Simulation summary

compound & space group & system & method & remark & result \\
\hline
Al8P3As5 & Cm & Cm order with 46% unlike pairs & PET-MAD-S 1.6 (machine-learned potential) & - & lowest optical phonon at the zone centre (negative if imaginary) 61.87 cm⁻¹ \\
ZrLu$_2$N$_2$S$_2$ & P-6m2, No. 187 & - & PET-OMAD-S (machine-learned potential) & - & volume 17.6 Å³/atom \\
Sb2Te2S & R3m & - & MACE-MPA-0+D3(BJ) (machine-learned potential) & - & lowest optical phonon at the zone centre (negative if imaginary) 59.67 cm⁻¹ \\
Cd2SSe & P3m1 & on the lattice of Hg2SSe & LDA & without LO-TO splitting & highest zone-center phonon frequency 263 cm-1 \\
Fe2CoPt & R3m & - & BLYP & doubtful: it includes the strain energy of another functional's geometry & formation energy 0.01 eV/atom \\
ZrNb2MoN4 & P2/m & -0.8% uniaxial strain along [010] & PBEsol & - & lattice constant a 5.074 Å; lattice constant b 2.906 Å; lattice constant c 5.804 Å; density 8.324 g/cm³; mean distance to the nearest neighbour 2.196 Å; shortest distance from N to its first shell of neighbours 2.166 Å \\
Ni$_2$CoFe$_3$ & C2/m, No. 12 & +1% uniaxial strain along [001] & PBE & - & net magnetic moment 1.76 μB/atom \\
Ga$_2$CO & P3m1, No. 156 & - & PBEsol & - & lattice constant a 3.301 Å; lattice constant c 5.227 Å; density 5.638 g/cm³; mean distance to the nearest neighbour 1.968 Å; shortest distance from O to its first shell of neighbours 2.044 Å; longest distance from O to its first shell of neighbours 2.112 Å \\
AlB$_3$P$_4$ & Pmm2, No. 25 & - & HSE06@PBE & - & calculated smallest direct gap 1.720 eV \\
VTaO$_5$ & Cm, No. 8 & +1.5% uniaxial strain along [100] & PBEsol & - & hole mass (harmonic mean over directions) 2.229 m_e; energy relative to the unstrained cell 1.760 meV/atom; uniaxial stress, positive in tension 2.982 GPa \\
VTaCs$_2$S$_6$ & Fm-3m, No. 225 & - & PBE & - & volume 23.0 Å³/atom \\
GeSSe & P3m1 & -0.5% uniaxial strain along [1-100] & LDA & - & calculated band gap 0.00 eV \\